Computed values

We ran PBEsol on HSE06 geometries on the point defect As<sub>i</sub> in zinc-blende GaAs (charge 0, spin 1/2, about Cs symmetry, nucleus: As with 1 As at 2.38 Å and 3 Ga at 2.38 to 2.59 Å, part of the defect, 2.38 Å from the atom with the most spin) (remark: the isotropic part lacks core polarization; in a test radical the isotropic part was over 25% off the all-electron value) and found that its A<sub>iso</sub>(⁷⁵As) is -12.8 MHz and its axial component T of the As-75 hyperfine tensor (A∥ = a<sub>iso</sub> + 2T) is 75.9 MHz.
We ran HSE on the As<sub>Si</sub>–N<sub>O</sub> pair in α-quartz SiO<sub>2</sub> (#154) (charge +1, spin 1/2, about C1 symmetry, nucleus: As with 3 O at 1.68 Å and 1 N at 1.76 Å, part of the defect, 1.76 Å from the atom with the most spin) (remark: the isotropic part lacks core polarization; in a test radical the isotropic part was over 25% off the all-electron value) and found that its A<sub>iso</sub>(⁷⁵As) is -123 MHz and its axial component T of the As-75 hyperfine tensor (A∥ = a<sub>iso</sub> + 2T) is -3.68 MHz.
We ran HSE on the point defect As<sub>Si</sub> in beta-Si<sub>3</sub>N<sub>4</sub> (#176) (charge 0, spin 1/2, about Cs symmetry, nucleus: As with 4 N at 1.84 to 1.93 Å, part of the defect and with the most spin) (remark: this charge is never the stable one; the isotropic part lacks core polarization; in a test radical the isotropic part was over 25% off the all-electron value) and found that its A<sub>iso</sub>(⁷⁵As) is 5068 MHz and its axial component T of the As-75 hyperfine tensor (A∥ = a<sub>iso</sub> + 2T) is 53.7 MHz.
We ran DD-PBE0 on HSE06 geometries on the point defect As<sub>O</sub> in monoclinic ZrO<sub>2</sub> (charge +2, spin 1/2, on the O site with 3 Zr at a mean 2.09 Å, about C1 symmetry, nucleus: As with 1 O at 1.90 Å and 3 Zr at 2.58 to 2.86 Å, part of the defect and with the most spin) (remark: this charge is never the stable one; the isotropic part lacks core polarization) and found that its A<sub>iso</sub>(⁷⁵As) is 155 MHz and its axial component T of the As-75 hyperfine tensor (A∥ = a<sub>iso</sub> + 2T) is 207 MHz.